First-principles data

| compound | space group | theory | remark | net magnetic moment [μB/atom] |
|---|---|---|---|---|
| Mn3FeIr6 | No. 123 | r²SCAN | - | 0.30 |
| TlHg3O2F3 | No. 166 | r2SCAN+rVV10 | - | 0.00 |
| LaRhC2 | No. 76 | PBE | - | 0.00 |
| Zr7Cu2Te2 | No. 44 | r²SCAN | - | 0.00 |
| WRe2O6 | No. 60 | r²SCAN | - | 0.00 |
| TiCoGa | No. 62 | PBE | - | 0.00 |
| CsY2CuSe4 | No. 63 | r2SCAN+rVV10 | - | 0.00 |
| BaAcCu2O5 | No. 123 | r²SCAN | the magnetic order is undecided | 0.00 |
| AgCoF3 | No. 74 | r²SCAN | - | 0.00 |
| Zr5Cr2H13 | No. 119 | r²SCAN | - | 0.00 |
| Al3O3N | No. 46 | r²SCAN | - | 0.00 |
| HgIBr | No. 4 | r2SCAN+rVV10 | - | 0.00 |